Calculated properties

| crystal | symmetry | theory | result |
|---|---|---|---|
| ordered Ta0.5Nb1.5S3 | No. 182 | r2SCAN shifted to the HSE06 gap | RI (long-wavelength limit) 4.08; high-frequency relative permittivity 16.6; index of refraction n for 589 nm light 4.62; birefringence Δn at long wavelengths 0.111; birefringence at 589 nm 0.494; optical absorption edge at 1 μm⁻¹ (direct transitions only) 1.01 eV |
| Rb3BaZn2F9 | P-3m1 | r2SCAN shifted to the HSE06 gap | RI (long-wavelength limit) 1.48; high-frequency relative permittivity 2.18; index of refraction n for 589 nm light 1.48; birefringence Δn at long wavelengths 0.011; birefringence at 589 nm 0.012; νd 92 |